Computed values

compound  space group  system  functional  remark  result
amorphous HfO2 with 6.7 F per nm²  -  O atom (bonded to C, and to Hf of the surface) of intact adsorbed acetic acid, coverage 0.84 per nm²  r2SCAN on r2SCAN+rVV10 geometries  one small patch, and a learned potential made the glass; the surface is metastable, as it has a lower form; at best metastable, as a reacted form is lower; a bond of the surface opens  Bader charge of O (ground state) -1.26 e; Bader charge of O (with the core hole, counting its charge) -0.72 e; adsorbate's gain of Bader electrons with the core hole (which overstates the charge transfer) 0.15
hexagonal La2O3  P-3m1  F on O's site next to Y on La's site, charge +1, on the O site with 6 La at 2.73 Å  r²SCAN  -  Bader charge of O (one atom 5.5 Å from the defect's centre) -1.36 e